{"compound": "rock-salt SnP", "method": "r2SCAN", "enthalpy of formation [eV per atom]": 0.00}
{"compound": "SnZnBaS4", "space_group": "No. 40", "method": "r²SCAN+rVV10", "largest squared coupling factor of the longitudinal thickness mode [%]": 0.4, "maximum longitudinal piezoelectric coefficient d33 [pC/N]": 3.1, "highest longitudinal piezoelectric stress constant [C m⁻²]": 0.17, "largest transverse piezoelectric stress coefficient e31,f of a film clamped in plane [C m⁻²]": 0.17, "largest g33 over all crystal orientations [mV m/N]": 37.8, "highest thin-film figure of merit for energy harvesting (e31,f²/ε) [GPa]": 0.4}